DFT results

Compound & Case & Theory & Remark & Result \\
\hline
amorphous In-Ga-Zn oxide (In:Ga:Zn = 1:1:2) & In atom (neighbours O at 2.03, 2.10, 2.11 and 2.17 Å; nearest metal Ga at 2.65 Å; 2.31 Å from the defect) at an O vacancy holding one H (charge 0; as H on metal; the missing O was bonded to 1 In and 2 Zn; nearest metals Zn at 1.7 Å, Zn at 2.0 Å, In at 2.3 Å, Zn at 3.0 Å and Zn at 3.1 Å) & DFT-r2SCAN & a learned potential made the glass; this form is never the stable one in HSE06 & spin-up minus spin-down s-electron count in the atomic PAW sphere 0.051 electrons; p spin population ρ$_p$ inside the atom's PAW sphere 0.059 electrons; net spin of d character in the atom's projector augmented-wave sphere 0.019 electrons \\
amorphous multicomponent oxide with In, Ga and Zn cations in a mole ratio of 1:1:4 & H atom (neighbours Zn at 1.73 Å (which has 3 O), In at 1.94 Å (5 O); nearest O at 2.70 and 2.75 Å) at an O vacancy holding one H (charge 0; as H on metal; the missing O was bonded to 1 In and 2 Zn; nearest metals Zn at 1.6 Å, In at 2.1 Å, In at 2.5 Å, Ga at 3.0 Å and Zn at 3.0 Å) & DFT-r2SCAN & a learned potential made the glass; this form is never the stable one in HSE06 & spin-up minus spin-down s-electron count in the atomic PAW sphere 0.029 electrons \\
amorphous Ga-Zn oxide (Ga:Zn = 1:2) & Ga atom (neighbours O at 1.83, 1.84, 1.89 and 1.91 Å; nearest metal Zn at 3.09 Å; 4.34 Å from the defect) at an O vacancy with one H 2.1 Å away (charge 0; as H on metal; the missing O was bonded to 1 Ga and 3 Zn; the metals nearest to the vacant site are Ga at 1.7 Å, Zn at 2.1 Å, Zn at 2.4 Å, Zn at 2.4 Å and Zn at 3.3 Å) & LAK on r2SCAN geometries & a learned potential made the glass; it may ionize in a larger cell; this form is never the stable one in HSE06 & spin-up minus spin-down s-electron count in the atomic PAW sphere 0.006 electrons; p spin population ρ$_p$ inside the atom's PAW sphere 0.004 electrons; net spin of d character in the atom's projector augmented-wave sphere 0.001 electrons \\
non-crystalline Ga-Zn oxide of metal composition Ga:Zn = 5:1 & O atom (neighbours Ga at 1.84 Å (which has 5 O), Ga at 1.85 Å (3 O), Zn at 2.04 Å (5 O); 3.39 Å from the defect) at an O vacancy with two H 2.3 and 2.4 Å away (charge +1; as H2; the missing O was bonded to 3 Ga; the metals nearest to the vacant site are Ga at 1.7 Å, Ga at 2.6 Å, Ga at 2.8 Å, Ga at 2.9 Å and Ga at 3.4 Å) & LAK on r2SCAN geometries & a learned potential made the glass; this form is never the stable one in HSE06 & spin-up minus spin-down s-electron count in the atomic PAW sphere 0.007 electrons; p spin population ρ$_p$ inside the atom's PAW sphere 0.070 electrons \\
amorphous multicomponent oxide with In, Ga and Zn cations in a mole ratio of 1:3:6 & H atom (neighbours Zn at 1.59 Å (which has 3 O), Zn at 1.73 Å (4 O), Ga at 2.13 Å (3 O); nearest O at 2.43 and 2.59 Å) at an O vacancy with one H 2.3 Å away (charge 0; as H on metal; the missing O was bonded to 1 Ga and 2 Zn; the metals nearest to the vacant site are Ga at 1.7 Å, Zn at 1.8 Å, Zn at 2.2 Å, Zn at 2.6 Å and Ga at 3.2 Å) & HSE06 on r2SCAN geometries & a learned potential made the glass; this form is never the stable one in HSE06 & spin-up minus spin-down s-electron count in the atomic PAW sphere 0.052 electrons \\
non-crystalline Ga-Zn oxide of metal composition Ga:Zn = 1:5 & Zn atom (neighbours O at 1.93, 1.93 and 2.00 Å; nearest metal Ga at 2.83 Å; 2.03 Å from the defect) at an O vacancy (charge +1; the missing O was bonded to 1 Ga and 3 Zn; nearest metals Ga at 1.7 Å, Zn at 2.0 Å, Zn at 2.6 Å, Zn at 2.8 Å and Ga at 3.2 Å) & LAK on r2SCAN geometries & a learned potential made the glass; this form is never the stable one in HSE06 & spin-up minus spin-down s-electron count in the atomic PAW sphere 0.022 electrons; p spin population ρ$_p$ inside the atom's PAW sphere 0.037 electrons; net spin of d character in the atom's projector augmented-wave sphere 0.016 electrons \\
amorphous InGaZnO$_4$ with a low mass density of 4.75 g cm⁻³ & In atom (neighbours O at 2.06, 2.16 and 2.18 Å; H at 1.97 Å; nearest metal Zn at 2.80 Å; 1.59 Å from the defect) with the most spin in its sphere at an O vacancy holding one H (charge 0; as H on metal; the missing O was bonded to 2 In and 1 Zn; nearest metals In at 1.6 Å, Zn at 2.4 Å, In at 2.4 Å, Ga at 3.0 Å and In at 3.7 Å) & DFT-r2SCAN & a learned potential made the glass; it may ionize in a larger cell; this form is never the stable one in HSE06 & spin-up minus spin-down s-electron count in the atomic PAW sphere 0.086 electrons; p spin population ρ$_p$ inside the atom's PAW sphere 0.059 electrons; net spin of d character in the atom's projector augmented-wave sphere 0.011 electrons \\
amorphous multicomponent oxide with In, Ga and Zn cations in a mole ratio of 1:2:1 & In atom (neighbours O at 2.16, 2.20, 2.21, 2.24, 2.32 and 2.34 Å; nearest metal Ga at 3.06 Å; 2.68 Å from the defect) at an O vacancy with one H 3.7 Å away (charge 0; as H on metal; the missing O was bonded to 1 In and 2 Ga; the metals nearest to the vacant site are In at 1.7 Å, Ga at 1.8 Å, In at 2.7 Å, Ga at 2.8 Å and Ga at 3.2 Å) & HSE06 on r2SCAN geometries & a learned potential made the glass; it may ionize in a larger cell; this form is never the stable one in HSE06 & spin-up minus spin-down s-electron count in the atomic PAW sphere 0.005 electrons; p spin population ρ$_p$ inside the atom's PAW sphere 0.000 electrons; net spin of d character in the atom's projector augmented-wave sphere 0.000 electrons \\